C15 LaPt$_{2}$
functional: vdW-DF3-opt1
N(E) within ~0.2 eV of E$_{F}$: 0.395 states/eV per atom

Zr$_{6}$AuAg (Pm$\bar{3}$)
functional: MS1
N(E) within ~0.2 eV of E$_{F}$: 1.123 states/eV per atom

Hf$_{3}$CN$_{2}$ (P$\bar{6}$2m), same cell size and shape as Nb$_{3}$CN$_{2}$
functional: WC
N(E) within ~0.2 eV of E$_{F}$: 0.616 states/eV per atom

CaCd$_{5}$ (P6/mmm)
functional: DFT (r2SCAN)
N(E) within ~0.2 eV of E$_{F}$: 0.355 states/eV per atom
Drude plasma energy ħω_p averaged over directions: 5.676 eV
intraband plasma frequency ω$_{p}$ (E ∥ ab): 5.358 eV
intraband plasma frequency ω$_{p}$ (E ∥ c): 6.263 eV
direction-averaged resistivity scaling figure of merit (ρ$_{0λ}$): 14.97 10⁻¹⁶ Ω m²
basal-plane ρλ: 15.65 10⁻¹⁶ Ω m²

La$_{2}$SnN (R$\bar{3}$m)
functional: DFT (r2SCAN)
N(E) within ~0.2 eV of E$_{F}$: 0.373 states/eV per atom
Fermi-surface average of v$_{F}$: 4.974 10⁵ m/s
Drude plasma energy ħω_p averaged over directions: 3.246 eV
intraband plasma frequency ω$_{p}$ (E ∥ ab): 3.768 eV
direction-averaged resistivity scaling figure of merit (ρ$_{0λ}$): 25.56 10⁻¹⁶ Ω m²
basal-plane ρλ: 19.25 10⁻¹⁶ Ω m²

MgRuPd$_{2}$ (P4/mmm)
functional: MS1
N(E) within ~0.2 eV of E$_{F}$: 1.047 states/eV per atom
Fermi-surface average of v$_{F}$: 3.156 10⁵ m/s

TaNb$_{3}$Ni$_{2}$ (Amm2)
functional: vdW-DF2
N(E) within ~0.2 eV of E$_{F}$: 0.830 states/eV per atom

Ga4NAs3 (Pmm2)
functional: SOGGA
N(E) within ~0.2 eV of E$_{F}$: 0.042 states/eV per atom

TiTaRu$_{2}$ (Cmcm)
functional: DFT (LDA)
remark: doubtful: the average over energy may be far from the value at the Fermi level itself, and can even change the other way
N(E) within ~0.2 eV of E$_{F}$: 1.060 states/eV per atom

ZnLaNi$_{2}$As$_{2}$ (P$\bar{3}$m1), same cell size and shape as MgLaNi$_{2}$As$_{2}$
functional: DFT (r2SCAN)
N(E) within ~0.2 eV of E$_{F}$: 0.644 states/eV per atom
Drude plasma energy ħω_p averaged over directions: 3.239 eV
intraband plasma frequency ω$_{p}$ (E ∥ ab): 3.353 eV
intraband plasma frequency ω$_{p}$ (E ∥ c): 3.000 eV
direction-averaged resistivity scaling figure of merit (ρ$_{0λ}$): 16.41 10⁻¹⁶ Ω m²
basal-plane ρλ: 15.92 10⁻¹⁶ Ω m²

TaRh$_{2}$Zn (P4/mmm)
functional: optB86b-vdW
N(E) within ~0.2 eV of E$_{F}$: 0.766 states/eV per atom
Fermi-surface average of v$_{F}$: 4.544 10⁵ m/s

Nb2Cr3Mo (R-3m), +1% biaxial strain in the (0001) plane, other dimensions held
functional: r2SCAN+SOC
N(E) within ~0.2 eV of E$_{F}$: 1.083 states/eV per atom
elastic strain energy: 4.639 meV per atom
mean in-plane normal stress in the tension-positive convention: 4.939 GPa

La$_{2}$CdSi (Fm$\bar{3}$m)
functional: optB88-vdW
N(E) within ~0.2 eV of E$_{F}$: 0.771 states/eV per atom
Fermi-surface average of v$_{F}$: 3.319 10⁵ m/s

Pd$_{3}$InSnBi (R3), same cell size and shape as Au$_{3}$InSnBi
functional: DFT-PBEsol
N(E) within ~0.2 eV of E$_{F}$: 0.418 states/eV per atom

Ta$_{4}$WN$_{5}$ (P$\bar{6}$m2)
functional: DFT (LDA)
N(E) within ~0.2 eV of E$_{F}$: 0.242 states/eV per atom

TiNb$_{2}$WN$_{4}$ (Pmm2)
functional: r2SCAN+SOC
N(E) within ~0.2 eV of E$_{F}$: 0.173 states/eV per atom

Y$_{2}$CoPtB (P4/mmm), ε$_{biax}$ = -1.5% in the (110) plane
functional: hybrid DFT (HSE06)
N(E) within ~0.2 eV of E$_{F}$: 0.404 states/eV per atom
elastic strain energy: 5.981 meV per atom
mean in-plane normal stress in the tension-positive convention: -3.482 GPa

MgAl$_{3}$O (Pm$\bar{3}$m)
functional: DFT (r2SCAN)
N(E) within ~0.2 eV of E$_{F}$: 0.788 states/eV per atom

CrAl (Pm-3m)
functional: AM05
remark: not the ground state
N(E) within ~0.2 eV of E$_{F}$: 0.545 states/eV per atom
Fermi-surface average of v$_{F}$: 3.552 10⁵ m/s
spin polarization near the Fermi level: -21.42 %
largest local magnetic moment (spin contribution): 2.456 μB

CoSi (Pnma), +1.2% biaxial strain in the (001) plane
functional: hybrid DFT (HSE06)
N(E) within ~0.2 eV of E$_{F}$: 0.218 states/eV per atom
elastic strain energy: 3.973 meV per atom
mean in-plane normal stress in the tension-positive convention: 4.647 GPa

HfNb$_{5}$Pd$_{2}$ (Immm), ε$_{biax}$ = -2% in the (100) plane
functional: hybrid DFT (HSE06)
N(E) within ~0.2 eV of E$_{F}$: 0.750 states/eV per atom
elastic strain energy: 4.061 meV per atom
mean in-plane normal stress in the tension-positive convention: -2.181 GPa

Nb2Pt (I4/mcm)
functional: DFT-PBEsol
N(E) within ~0.2 eV of E$_{F}$: 0.951 states/eV per atom
arithmetic mean of the Voigt and Reuss shear moduli: 89.88 GPa
aggregate Young's modulus Y (VRH): 238.3 GPa
C11: 332.9 GPa
C12: 194.9 GPa
C13: 136.0 GPa

MgNiIn (I4mm)
functional: DFT (r2SCAN)
N(E) within ~0.2 eV of E$_{F}$: 0.376 states/eV per atom
Fermi-surface average of v$_{F}$: 6.521 10⁵ m/s
Drude plasma energy ħω_p averaged over directions: 5.400 eV
intraband plasma frequency ω$_{p}$ (E ∥ ab): 5.895 eV
intraband plasma frequency ω$_{p}$ (E ∥ c): 4.239 eV
direction-averaged resistivity scaling figure of merit (ρ$_{0λ}$): 12.37 10⁻¹⁶ Ω m²

Nb$_{3}$B$_{2}$ (P4/mbm), same cell size and shape as V$_{3}$B$_{2}$
functional: DFT-PBEsol
N(E) within ~0.2 eV of E$_{F}$: 0.232 states/eV per atom